Al3BN4 (P-43m) | DFT (LDA) | lowest Γ-point phonon frequency excluding acoustic modes (imaginary reported as negative): 338.2 cm-1 | average ε_∞: 4.784 | zero-frequency electronic refractive index (directional average): 2.187 | n_e − n_o: 0.000
tetragonal TiCuGe (P4/nmm, No. 129) | DFT-PBEsol | lowest Γ-point phonon frequency excluding acoustic modes (imaginary reported as negative): 109.9 cm-1 | phonon resistivity ρ_ph perpendicular to c at room temperature: 14.42 μΩ cm | phonon resistivity ρ_ph parallel to c at room temperature: 13.82 μΩ cm | electron-phonon coupling constant λ: 0.212 | electronic MFP λ_e (T = 300 K): 9.751 nm
orthorhombic Zn2HfO4 (Imma, No. 74) | SevenNet-l3i5+D3(BJ) (machine-learned potential) | lowest Γ-point phonon frequency excluding acoustic modes (imaginary reported as negative): 29.31 cm-1
orthorhombic SiC (Imm2, No. 44) | PET-MAD-S 1.6 (machine-learned potential) | lowest Γ-point phonon frequency excluding acoustic modes (imaginary reported as negative): 333.3 cm-1 | orientation-averaged phonon thermal conductivity at room temperature: 227.2 W m⁻¹ K⁻¹ | orientation-averaged phonon thermal conductivity at room temperature for isotopically pure material: 242.6 W m⁻¹ K⁻¹; vs experiment: SiC (phase not stated): thermal conductivity 4.9 W/(cm K) (approximate)
GaAlP2 (P-4m2), -0.8% biaxial strain in the (110) plane | DFT-PBEsol | lowest Γ-point phonon frequency excluding acoustic modes (imaginary reported as negative): 90.08 cm-1 | orientation-averaged phonon thermal conductivity at room temperature: 39.81 W m⁻¹ K⁻¹ | lattice thermal conductivity κ_⊥ (normal to c) at room temperature: 44.70 W m⁻¹ K⁻¹ | κ_L along the c axis at room temperature: 30.02 W m⁻¹ K⁻¹ | orientation-averaged phonon thermal conductivity at room temperature for isotopically pure material: 40.87 W m⁻¹ K⁻¹
orthorhombic ZrPd3Au2 (Cmmm, No. 65), +2% biaxial strain in the (001) plane | DFT-PBEsol | lowest Γ-point phonon frequency excluding acoustic modes (imaginary reported as negative): 74.23 cm-1
orthorhombic NaBiHf2O6 (Imm2, No. 44) | hybrid DFT (HSE06) | lowest Γ-point phonon frequency excluding acoustic modes (imaginary reported as negative): 32.98 cm-1
MoS3 (Imma), +1% biaxial strain in the (001) plane | hybrid DFT (HSE06) | lowest Γ-point phonon frequency excluding acoustic modes (imaginary reported as negative): -274.5 cm-1
orthorhombic K3RbBr4 (Cmmm, No. 65), on the lattice of K3RbCl4 | DFT (r2SCAN) | lowest Γ-point phonon frequency excluding acoustic modes (imaginary reported as negative): 30.10 cm-1 | average ε_∞: 2.612 | zero-frequency electronic refractive index (directional average): 1.616
tetragonal Sc2MnAuC (P4/mmm, No. 123) | DFT-PBEsol (remark: not the ground state; doubtful: the cells may be in different spin or electronic states, so their differences needn't come from the stated change) | lowest Γ-point phonon frequency excluding acoustic modes (imaginary reported as negative): 73.54 cm-1
Al3PAsSb (Cm) | DFT-PBEsol | lowest Γ-point phonon frequency excluding acoustic modes (imaginary reported as negative): 46.39 cm-1
Y2CoRu3P4 (C222) | PET-OMat-S (machine-learned potential) | lowest Γ-point phonon frequency excluding acoustic modes (imaginary reported as negative): 94.80 cm-1